With r2SCAN, we obtain for Y2O2Te (space group I4/mmm) (+2% biaxial strain in the (110) plane, other dimensions held) (remark: doubtful) an average electron effective mass of 1.58 m_e.

With PBEsol, we obtain for monoclinic HfWO5 (space group Pm) (+2% (001) biaxial strain, out-of-plane dimension fixed) (remark: doubtful) an average electron effective mass of 0.97 m_e.

With MS2, we obtain for trigonal BaTeWO6 (space group P3) an average electron effective mass of 1.30 m_e.

With r2SCAN, we obtain for Hf2SnGeO8 (space group I-4m2) an average electron effective mass of 0.45 m_e.

With LDA, we obtain for triclinic CF5NS2 (space group P-1) ((100) in-plane biaxial strain of -1%) an average electron effective mass of 5.06 m_e.

With rev-vdW-DF2, we obtain for O1-NiO2 (space group P-3m1) (remark: doubtful: it relaxed to a cell whose proportions differ from the given one's by over 8%) an average electron effective mass of 0.75 m_e.

Calculations on LiGe2P3 (space group Cc) with PBEsol+D3(BJ) yield an average electron effective mass of 0.23 m_e.

With PBEsol, we obtain for orthorhombic Cd2Pb3S3Se2 (space group Imm2) an average electron effective mass of 0.70 m_e.

Calculations on tetragonal CSe2 (space group P4_2/mnm) with LDA yield an average electron effective mass of 1.20 m_e.

Calculations on triclinic C14H12O8S4 (space group P-1) (+0.5% strain applied along the [001] axis) with rVV10 (remark: doubtful: the cell isn't fully relaxed) yield an average electron effective mass of 3.16 m_e.

With PBEsol+D3(BJ), we obtain for antifluorite Mg2C ((001) in-plane biaxial strain of -2.25%) an average electron effective mass of 0.25 m_e.

Calculations on orthorhombic Mg3Hg2S4Te (space group Imm2) with r2SCAN yield an average electron effective mass of 0.17 m_e.

Calculations on Zn3V2O8 (space group C2/m) with r2SCAN yield an average electron effective mass of 2.59 m_e.

With EV93, we obtain for cubic Hg3PbTe4 (space group P-43m) (remark: doubtful: the gap is so narrow that the bands may be inverted) an average electron effective mass of 0.24 m_e.

Calculations on cubic CaF2 (space group Fm-3m) (-0.5% strain applied along the [111] axis) with PBEsol yield an average electron effective mass of 0.55 m_e.

Calculations on trigonal Hf2TeSe6 (space group P-31m) with r2SCAN+D3(BJ) (remark: doubtful) yield an average electron effective mass of 0.78 m_e.

With r2SCAN+D3(BJ)-ATM, we obtain for triclinic C18H12N4 (space group P-1) (P = 2 GPa) an average electron effective mass of 0.78 m_e.

With PBEsol, we obtain for ZnCd2HgS4 (space group I-42m) an average electron effective mass of 0.09 m_e.

Calculations on TlSeO2F (space group P21/m) with r2SCAN yield an average electron effective mass of 1.00 m_e.

Calculations on CaAgTeI (space group R-3m) with r2SCAN+D3(BJ) yield an average electron effective mass of 0.31 m_e.

Calculations on M'-LuTaO4 (space group P2/c) ((010) in-plane biaxial strain of -1.5%) with HLE17 yield an average electron effective mass of 2.77 m_e.

With PBEsol+U, we obtain for tetragonal HfGeO4 (space group I4_1/amd) an average electron effective mass of 0.44 m_e.

With mBJ, we obtain for orthorhombic Ge2N2O (space group Cmc2_1) (-2% strain applied along the [010] axis) an average electron effective mass of 0.39 m_e.

Calculations on rhombohedral LiLa2FeO6 (space group R-3) (-3% (11-20) biaxial strain, out-of-plane dimension fixed) with PBEsol (remark: not the ground state; doubtful) yield an average electron effective mass of 0.99 m_e.